compound	symmetry	functional	remark	result
Ac2MgCrO6	No. 14	HSE06	-	largest sphere-integrated Cr moment magnitude 1.67 μB
CaLaBiTe	No. 160	r2SCAN+rVV10	-	bulk elastic modulus 44 GPa
Mg3CuSn	No. 51	r2SCAN	metallic, and in good metals electrons carry most of the heat	ratio of bulk to shear moduli (K/G) 3.09; longitudinal acoustic velocity 4.19 km/s; transverse sound velocity 1.99 km/s; Debye-averaged speed of sound 2.24 km/s; Debye temp. 244 K; κ_L,min 0.61 W/(m K)
ZnMn2(PO4)2·H2O	P21/c	r2SCAN+U	-	EFG tensor eigenvalue V_zz for Zn 5.31 ×10²¹ V/m²; zinc electric field gradient (EFG) asymmetry parameter 0.97; abs(C_Q) for Zn 15.7 MHz; highest-frequency Zn NQR line 4.16 MHz
YHf3Fe8	No. 160	r2SCAN	-	mean Bader atomic volume of yttrium 13.9 Å³; mean Bader atomic volume of hafnium 15.1 Å³; mean Bader atomic volume of iron 15.1 Å³
MnCoPt6	No. 123	r2SCAN	-	magnitude of the Mn spin magnetic moment with spin-orbit coupling 4.11 μB; magnitude of the Co spin magnetic moment with spin-orbit coupling 2.33 μB
BaAg4Ge2	Cmmm	r2SCAN	-	density of states at the Fermi level 0.37 per eV per atom
Nb2Ru5ZnB2	No. 127	r2SCAN	-	absorption cross section per unit volume of a small sphere in water from 400 to 700 nm 8.4 μm²/μm³; absorption cross section per unit volume of a small sphere in water from 700 to 1350 nm 3.6 μm²/μm³